Crystal	Space group	Case	Theory	Remark	Result
CoPdZnO4	#74	-	optB88-vdW	-	mean density of states in a window of roughly ±0.4 eV centred on EF 0.391 states/eV per atom
W2V2STe7	#156	(0001) biaxial strain, ε = -2%	r2SCAN+rVV10	-	mean density of states in a window of roughly ±0.4 eV centred on EF 0.221 states/eV per atom; spin polarisation of the electronic states near the Fermi level -18.92 %; largest local spin magnetic moment μ_spin 1.143 μ_B; strain energy Es 10.41 meV per atom; ⟨σ∥⟩ (tension positive) -3.382 GPa
Fe3InSn2	#191	P = 4 GPa	DFT-r2SCAN	-	mean density of states in a window of roughly ±0.4 eV centred on EF 0.401 states/eV per atom; largest local spin magnetic moment μ_spin 2.312 μ_B
MgYPd	#62	-	SCAN	-	mean density of states in a window of roughly ±0.4 eV centred on EF 0.586 states/eV per atom
Zr3Co8In	#156	FM spin arrangement	MS0	-	mean density of states in a window of roughly ±0.4 eV centred on EF 0.616 states/eV per atom; spin polarisation of the electronic states near the Fermi level 1.87 %; largest local spin magnetic moment μ_spin 1.509 μ_B
Mg4Ag2Au4InGa	P2/m	-	DFT-r2SCAN	-	mean density of states in a window of roughly ±0.4 eV centred on EF 0.242 states/eV per atom
Zr8In4Cd3Ga	#139	-	vdW-DF2	-	mean density of states in a window of roughly ±0.4 eV centred on EF 0.769 states/eV per atom
Fe5Si7	#107	(001) biaxial strain, ε = -2%	TASK	-	mean density of states in a window of roughly ±0.4 eV centred on EF 0.512 states/eV per atom; spin polarisation of the electronic states near the Fermi level -62.94 %; largest local spin magnetic moment μ_spin 1.480 μ_B
Nb2Sn2S7Se	#156	P = 1 GPa	DFT-HSE06	-	mean density of states in a window of roughly ±0.4 eV centred on EF 0.290 states/eV per atom
CoPdAs	#62	-	DFT-PBEsol	-	mean density of states in a window of roughly ±0.4 eV centred on EF 0.535 states/eV per atom; polycrystalline shear modulus in the Voigt-Reuss-Hill approximation 62.58 GPa; modulus of elasticity (Hill average) 169.8 GPa; energy relative to the P4/nmm phase 30.54 meV per atom; ν_VRH 0.357; vL (polycrystal) 5.278 km/s
ZrNiSi	Pnma	-	DFT-PBEsol	doubtful: the average over energy may be far from the value at the Fermi level itself, and can even change the other way	mean density of states in a window of roughly ±0.4 eV centred on EF 0.481 states/eV per atom
W2VSnSe8	#156	-	DFT (LDA)	-	mean density of states in a window of roughly ±0.4 eV centred on EF 0.543 states/eV per atom; spin polarisation of the electronic states near the Fermi level 11.41 %; largest local spin magnetic moment μ_spin 0.800 μ_B